Calculated properties

We ran r²SCAN + dilute-defect thermodynamics on lanthanum disilicide (I4$_1$/amd) (0.2 at.% excess La) (remark: this method missed its lab check on diffusion in compounds) and found that its effective activation energy at 300 °C of diffusion by the Si vacancy, formation plus migration (in the basal plane) is 0.60 eV and its effective activation energy at 300 °C of diffusion by the La antisite-vacancy pair, formation plus migration (in the basal plane) is 4.17 eV.
We ran PBEsol + dilute-defect thermodynamics on hafnium monosilicide (Pnma) (0.2 at.% excess Si) (remark: the same calculation in r2SCAN missed its lab check on diffusion in compounds) and found that its effective activation energy at 300 °C of diffusion by the Si vacancy, formation plus migration (along a) is 7.38 eV, its effective activation energy at 300 °C of diffusion by the Hf antisite-vacancy pair, formation plus migration (along a) is 14.15 eV and its effective activation energy at 300 °C of diffusion by the Si interstitial, formation plus migration (along a) is 4.12 eV.
We ran r²SCAN + dilute-defect thermodynamics on zirconium disilicide (Cmcm) (0.2 at.% excess Si) (remark: this method missed its lab check on diffusion in compounds) and found that its effective activation energy at 300 °C of diffusion by the Si vacancy, formation plus migration (along a) is 3.02 eV and its effective activation energy at 300 °C of diffusion by the Si interstitial, formation plus migration (along a) is 3.19 eV.
When lutetium monosilicide (Cmcm) (0.2 at.% excess Lu) is calculated with PBEsol + dilute-defect thermodynamics (remark: the same calculation in r2SCAN missed its lab check on diffusion in compounds; a lower path may exist), the effective activation energy at 300 °C of diffusion by the Si vacancy, formation plus migration (along a) is 4.70 eV, the effective activation energy at 300 °C of diffusion by the Si antisite-vacancy pair, formation plus migration (along a) is 11.59 eV and the effective activation energy at 300 °C of diffusion by the divacancy, formation plus migration (along a) is 5.50 eV.
We ran r²SCAN + dilute-defect thermodynamics on titanium monosilicide (Pnma) (0.2 at.% excess Ti) (remark: this method missed its lab check on diffusion in compounds) and found that its effective activation energy at 300 °C of diffusion by the Si vacancy, formation plus migration (along b) is 1.48 eV, its effective activation energy at 300 °C of diffusion by the Ti vacancy, formation plus migration (along b) is 6.99 eV, its effective activation energy at 300 °C of diffusion by the divacancy, formation plus migration (along b) is 5.15 eV and its effective activation energy at 300 °C of diffusion by the Si interstitial, formation plus migration (along b) is 7.57 eV.
When titanium disilicide (Fddd) (0.2 at.% excess Si, with a the shortest axis and c the longest) is calculated with r²SCAN + dilute-defect thermodynamics (remark: this method missed its lab check on diffusion in compounds), the effective activation energy at 300 °C of diffusion by the Si vacancy, formation plus migration (along a) is 3.94 eV, the effective activation energy at 300 °C of diffusion by the Ti vacancy, formation plus migration (along a) is 4.30 eV, the effective activation energy at 300 °C of diffusion by the Si interstitial, formation plus migration (along a) is 1.30 eV and the effective activation energy at 300 °C of diffusion by the Ti interstitial, formation plus migration (along a) is 6.94 eV.
We ran r²SCAN + dilute-defect thermodynamics on dinickel silicide (Pnma) (0.2 at.% excess Ni) (remark: this method missed its lab check on diffusion in compounds; a lower path may exist) and found that its effective activation energy at 300 °C of diffusion by the Si vacancy, formation plus migration (along c) is 2.84 eV, its effective activation energy at 300 °C of diffusion by the Ni antisite-vacancy pair, formation plus migration (along c) is 2.82 eV and its effective activation energy at 300 °C of diffusion by the divacancy, formation plus migration (along c) is 2.54 eV.
When hafnium disilicide (Cmcm) (0.2 at.% excess Si) is calculated with RPBE + dilute-defect thermodynamics (remark: the same calculation in r2SCAN missed its lab check on diffusion in compounds), the effective activation energy at 300 °C of diffusion by the Si vacancy, formation plus migration (along b) is 2.48 eV, the effective activation energy at 300 °C of diffusion by the Hf antisite-vacancy pair, formation plus migration (along b) is 6.78 eV and the effective activation energy at 300 °C of diffusion by the Si interstitial, formation plus migration (along b) is 4.26 eV.
When CaSi (Cmcm) (0.2 at.% excess Ca) is calculated with RPBE + dilute-defect thermodynamics (remark: the same calculation in r2SCAN missed its lab check on diffusion in compounds; a lower path may exist), the effective activation energy at 300 °C of diffusion by the Si vacancy, formation plus migration (along a) is 3.19 eV, the effective activation energy at 300 °C of diffusion by the Ca antisite-vacancy pair, formation plus migration (along a) is 2.19 eV, the effective activation energy at 300 °C of diffusion by the Si antisite-vacancy pair, formation plus migration (along a) is 7.55 eV, the effective activation energy at 300 °C of diffusion by the divacancy, formation plus migration (along a) is 4.03 eV and the effective activation energy at 300 °C of diffusion by the Si interstitial, formation plus migration (along a) is 4.05 eV.